Computed values

crystal & system & functional & remark & result \\
\hline
6-layer stack of BN in Ab Bc Ab Bc Ab Bc stacking & stacking notation starts at the bottom, capitals mark anions & DFT (LDA) & not checked against measurements; the LDA lacks long-range dispersion & interlayer binding energy per van der Waals gap 10.30 meV/Å^2 \\
parallel-stacked bilayer MoSe$_2$ along the AbA BcB → AbA CaC sliding path & -4% in-plane biaxial strain, sites labeled bottom to top, uppercase for anions and lowercase for cations & rev-vdW-DF2 & not checked against measurements; sensitive to the choice of valence shells & interlayer binding energy per unit area 22.99 meV/Å^2; sliding barrier ΔE 14.15 meV per unit cell; interlayer slip barrier per unit interface area 1.634 meV/Å^2; ideal interlayer shear strength 453 MPa \\
monolayer HfSe2 on a polar monolayer of α-In2Se3-type Ga2Se3 & 1×1 on 1×1 cells, the polar layer strained to fit, the polar layer's dipole away from HfSe2, which lies on its sixfold side & rev-vdW-DF2 & not checked against measurements & interlayer binding energy per unit area 19.32 meV/Å^2; interlayer distance between facing atomic planes 3.050 Å \\
antiparallel bilayer of MgCl2 on H-MoTe2 sliding from AbA BaC to AbA CbA stacking & stacking notation starts at the bottom, capitals mark anions, common in-plane lattice imposed on the layers & optB86b-vdW & not checked against measurements; sensitive to the choice of valence shells & layer-layer binding energy in the AbA BaC registry 18.15 meV/Å^2; barrier to interlayer sliding (initial stacking AbA BaC) 12.62 meV per unit cell; sliding barrier per area (initial stacking AbA BaC) 1.155 meV/Å^2; sliding barrier (out of AbA CbA stacking) 6.45 meV per unit cell; maximum lateral restoring force per unit area for interlayer sliding out of AbA BaC stacking 256 MPa \\
5-layer stack of WSe2 in AbA BcB CaC AbA CaC stacking & stacking notation starts at the bottom, capitals mark anions & DFT (LDA) & not checked against measurements; the LDA lacks long-range dispersion & interlayer binding energy per van der Waals gap 12.45 meV/Å^2 \\
stack of α-In2Se3-type Ga2Se3 (fourfold side down), α-In2Se3-type Ga2Se3 (fourfold side up) and α-In2Se3-type Ga2Se3 (fourfold side up) (bottom to top) in AbBcA BaCcB CbAaC stacking & stacking notation starts at the bottom, capitals mark anions & optB86b-vdW & not checked against measurements; rough, as the gap is nearly or fully closed & interlayer binding energy per van der Waals gap 19.97 meV/Å^2; electrostatic potential difference (vacuum above minus vacuum below) 884.7 mV; vertical 2D polarization (up is positive) 7.833 pC/m \\
a 4-layer stack of H-MoTe2 in AbA BcB CbC AcA stacking & sites lettered from the bottom, anions in capitals & r2SCAN+rVV10 & not checked against measurements & interlayer binding energy per van der Waals gap 21.96 meV/Å^2; electrostatic potential difference (vacuum above minus vacuum below) 0.0 mV; vertical 2D polarization (up is positive) 0.000 pC/m \\
3-layer stack of GaS in AbbA BaaB AbbA stacking & stacking notation starts at the bottom, capitals mark anions & DFT (LDA) & not checked against measurements; the LDA lacks long-range dispersion & interlayer binding energy per van der Waals gap 8.46 meV/Å^2 \\
single-layer WS$_2$ stacked on polar single-layer Al$_2$Se$_3$ with the α-In$_2$Se$_3$ structure & 2×2 overlayer on a (√3×√3)R30° polar substrate strained to fit, tetrahedral side up, substrate P↑ (toward WS$_2$) & optB86b-vdW & not checked against measurements & interlayer binding energy per unit area 19.04 meV/Å^2; interlayer distance between facing atomic planes 3.430 Å; step in the planar-averaged electrostatic potential, upper vacuum minus lower 1.719 V \\
0°-aligned HfS$_2$-on-ZrS$_2$ heterobilayer shifting laterally from AbC AbC to AbC BcA registry & stacking notation starts at the bottom, capitals mark anions, common in-plane lattice imposed on the layers & rev-vdW-DF2 & not checked against measurements; sensitive to the choice of valence shells & interlayer binding energy (in AbC AbC stacking) 19.23 meV/Å²; sliding barrier (out of AbC AbC stacking) 30.48 meV per unit cell; sliding barrier per area (out of AbC AbC stacking) 2.660 meV/Å²; sliding barrier (out of AbC BcA stacking) 2.56 meV per unit cell; peak interlayer shear stress (out of AbC AbC stacking) 489 MPa \\
bilayer of α-In2Se3 (fourfold side down) sliding from AbBcA BaAcB to AbBcA CbBaC stacking & stacking notation starts at the bottom, capitals mark anions & optB86b-vdW & not checked against measurements; rough, as the gap is nearly or fully closed; a layer's own planes slip at some shifts, so it may keep its form only by symmetry; sensitive to the choice of valence shells & interlayer binding energy (in AbBcA CbBaC stacking) 19.91 meV/Å²; peak interlayer shear stress (out of AbBcA CbBaC stacking) 358 MPa \\
4L-WS$_2$ (AbA/CaC/AcA/CaC) & stacking notation starts at the bottom, capitals mark anions & DFT (LDA) & not checked against measurements; the LDA lacks long-range dispersion & interlayer binding energy per van der Waals gap 12.48 meV/Å^2 \\
HfSe$_2$ bilayer with antiparallel layers shifting laterally from AbC AcB to AbC BaC stacking order & +2% in-plane biaxial strain, sites labeled bottom to top, uppercase for anions and lowercase for cations & optB86b-vdW & not checked against measurements; sensitive to the choice of valence shells & interlayer binding energy per unit area 20.29 meV/Å^2; sliding barrier ΔE 13.61 meV per unit cell; interlayer slip barrier per unit interface area 1.086 meV/Å^2; ideal interlayer shear strength 250 MPa \\
bilayer of α-In2Se3-type In2S3 (fourfold side down) sliding from AbBcA BaAcB to AbBcA CbBaC stacking & stacking notation starts at the bottom, capitals mark anions & DFT (LDA) & not checked against measurements; rough, as the gap is nearly or fully closed; a layer's own planes slip at some shifts, so it may keep its form only by symmetry; the LDA lacks long-range dispersion & interlayer binding energy (in AbBcA BaAcB stacking) 10.08 meV/Å² \\
single-layer WSe$_2$ stacked on polar single-layer In$_2$S$_3$ with the α-In$_2$Se$_3$ structure & commensurate 2×2/√3×√3 heterobilayer, twist angle 30°, strain applied to the polar layer, whose dipole points away from WSe$_2$ on its 6-fold coordinated face & optB86b-vdW & not checked against measurements; rough, as the gap is nearly or fully closed & interlayer binding energy per unit area 19.43 meV/Å^2; interlayer distance between facing atomic planes 3.330 Å \\
monolayer H-WTe2 on a polar monolayer of α-In2Se3 & 2×2 on √3×√3 cells, rotated by 30°, the polar layer strained to fit, the polar layer's dipole towards H-WTe2, which lies on its fourfold side & r2SCAN+rVV10 & not checked against measurements & interlayer binding energy per unit area 14.34 meV/Å^2; interlayer distance between facing atomic planes 3.680 Å; step in the planar-averaged electrostatic potential, upper vacuum minus lower 1.395 V; electron transfer from the polar layer to H-WTe2 -2.20 ×10¹² cm⁻² \\
a parallel bilayer of ZrS2 on H-MoTe2 sliding from AbA BcA to AbA CaB stacking & sites lettered from the bottom, anions in capitals, strained to a common lattice & DFT (LDA) & not checked against measurements; rough, as the gap is nearly or fully closed; the LDA lacks long-range dispersion & interlayer binding energy (in AbA BcA stacking) 16.54 meV/Å² \\
monolayer H-MoTe2 on a polar monolayer of CuInP2S6 & √3×√3 on 1×1 cells, rotated by 30°, the polar layer strained to fit, the polar layer's dipole towards H-MoTe2, which lies on its side with the Cu & optB86b-vdW & not checked against measurements & interlayer binding energy per unit area 23.97 meV/Å^2; interlayer distance between facing atomic planes 3.290 Å; step in the planar-averaged electrostatic potential, upper vacuum minus lower 0.558 V \\
antiparallel bilayer of InSe sliding from AbbA BaaB to AbbA CbbC stacking & stacking notation starts at the bottom, capitals mark anions & r2SCAN+rVV10 & not checked against measurements & interlayer binding energy (in AbbA BaaB stacking) 14.70 meV/Å²; sliding barrier (out of AbbA BaaB stacking) 18.64 meV per unit cell; sliding barrier per area (out of AbbA BaaB stacking) 1.342 meV/Å²; sliding barrier (out of AbbA CbbC stacking) 18.03 meV per unit cell; peak interlayer shear stress (out of AbbA BaaB stacking) 278 MPa \\
monolayer MoSe2 on a polar monolayer of α-In2Se3-type Ga2Se3 & 2×2 on √3×√3 cells, rotated by 30°, the polar layer strained to fit, the polar layer's dipole away from MoSe2, which lies on its sixfold side & optB86b-vdW & not checked against measurements & interlayer binding energy per unit area 19.32 meV/Å^2; interlayer distance between facing atomic planes 3.400 Å; step in the planar-averaged electrostatic potential, upper vacuum minus lower -1.049 V \\
single-layer MoSe$_2$ stacked on polar single-layer CuBiP$_2$Se$_6$ & (2×2) on (1×1), polar sheet strained to be commensurate, its out-of-plane polarisation away from the MoSe$_2$ stacked on its non-Cu side & optB86b-vdW & not checked against measurements & interlayer binding energy per unit area 20.12 meV/Å^2; interlayer distance between facing atomic planes 3.360 Å; step in the planar-averaged electrostatic potential, upper vacuum minus lower -0.344 V \\
monolayer BN on a polar monolayer of CuBiP2Se6 & √7×√7 on 1×1 cells, rotated by 19°, the polar layer strained to fit, the polar layer's dipole away from BN, which lies on its side without the Cu & r2SCAN+rVV10 & not checked against measurements & interlayer binding energy per unit area 14.65 meV/Å^2; interlayer distance between facing atomic planes 3.480 Å; step in the planar-averaged electrostatic potential, upper vacuum minus lower -0.147 V; areal density of electrons transferred from the polar layer to BN -5.37 ×10¹² cm⁻² \\
bilayer of H-MoSTe (S-Mo-Te from the bottom) on WSe2 sliding from AbA BcB to AbA CaC stacking & stacking notation starts at the bottom, capitals mark anions, common in-plane lattice imposed on the layers & optB86b-vdW & not checked against measurements; sensitive to the choice of valence shells & interlayer binding energy (in AbA BcB stacking) 25.92 meV/Å²; sliding barrier (out of AbA BcB stacking) 22.78 meV per unit cell; sliding barrier per area (out of AbA BcB stacking) 2.391 meV/Å²; barrier to interlayer sliding (initial stacking AbA CaC) 13.11 meV per unit cell; peak interlayer shear stress (out of AbA BcB stacking) 595 MPa \\
an antiparallel bilayer of CdI2-type ZnCl2 on H-MoTe2 sliding from AbA BaC to AbA CbA stacking & sites lettered from the bottom, anions in capitals, strained to a common lattice & rev-vdW-DF2 & not checked against measurements; sensitive to the choice of valence shells & layer-layer binding energy in the AbA BaC registry 16.01 meV/Å^2; barrier to interlayer sliding (initial stacking AbA BaC) 13.82 meV per unit cell; sliding barrier per area (initial stacking AbA BaC) 1.279 meV/Å^2; sliding barrier (out of AbA CbA stacking) 7.04 meV per unit cell; maximum lateral restoring force per unit area for interlayer sliding out of AbA BaC stacking 285 MPa \\
bilayer of MoSSe (S-Mo-Se from the bottom) on WSe2 sliding from AbA BcB to AbA CaC stacking & stacking notation starts at the bottom, capitals mark anions, common in-plane lattice imposed on the layers & optB86b-vdW & not checked against measurements; sensitive to the choice of valence shells & interlayer binding energy (in AbA BcB stacking) 25.62 meV/Å²; sliding barrier (out of AbA BcB stacking) 20.99 meV per unit cell; sliding barrier per area (out of AbA BcB stacking) 2.280 meV/Å²; barrier to interlayer sliding (initial stacking AbA CaC) 12.75 meV per unit cell; peak interlayer shear stress (out of AbA BcB stacking) 581 MPa \\
HfS$_2$ bilayer with antiparallel layers shifting laterally from AbC AcB to AbC BaC stacking order & stacking notation starts at the bottom, capitals mark anions & DFT (LDA) & not checked against measurements; the LDA lacks long-range dispersion & interlayer binding energy per unit area 10.54 meV/Å^2 \\
a stack of MoSe2, WSe2 and MoSe2 (bottom to top) in AbA CaC AcA stacking & sites lettered from the bottom, anions in capitals, strained to a common lattice & DFT (LDA) & not checked against measurements; the LDA lacks long-range dispersion & interlayer binding energy per van der Waals gap 13.12 meV/Å^2 \\
3-layer-thick MoS$_2$ nanosheet in AbA/BcB/CaC registry & stacking notation starts at the bottom, capitals mark anions & r2SCAN+rVV10 & not checked against measurements & interlayer binding energy per van der Waals gap 21.90 meV/Å^2 \\
heterostructure of monolayer MoS$_2$ on polar monolayer α-In$_2$Se$_3$ & √7×√7 on 2×2 cells, rotated by 19°, the polar layer strained to fit, the polar layer's dipole towards MoS2, which lies on its fourfold side & rev-vdW-DF2 & not checked against measurements & interlayer binding energy per unit area 14.81 meV/Å^2; interlayer distance between facing atomic planes 3.290 Å; step in the planar-averaged electrostatic potential, upper vacuum minus lower 1.047 V \\
PtS$_2$ bilayer with antiparallel layers shifting laterally from AbC AcB to AbC BaC stacking order & -4% in-plane biaxial strain, sites labeled bottom to top, uppercase for anions and lowercase for cations & DFT (LDA) & not checked against measurements; the LDA lacks long-range dispersion & interlayer binding energy per unit area 12.48 meV/Å^2 \\
a stack of MoS2, WS2 and MoS2 (bottom to top) in AbA BaB AbA stacking & sites lettered from the bottom, anions in capitals, strained to a common lattice & DFT (LDA) & not checked against measurements; the LDA lacks long-range dispersion & interlayer binding energy per van der Waals gap 12.77 meV/Å^2 \\
0°-twist heterobilayer with SnS$_2$ above GaSe shifted laterally from AbbA BcA to AbbA CaB stacking & stacking notation starts at the bottom, capitals mark anions, common in-plane lattice imposed on the layers & rev-vdW-DF2 & not checked against measurements; sensitive to the choice of valence shells & interlayer binding energy (in AbbA BcA stacking) 16.64 meV/Å²; sliding barrier (out of AbbA BcA stacking) 19.96 meV per unit cell; sliding barrier per area (out of AbbA BcA stacking) 1.657 meV/Å²; sliding barrier (out of AbbA CaB stacking) 12.80 meV per unit cell; peak interlayer shear stress (out of AbbA BcA stacking) 355 MPa \\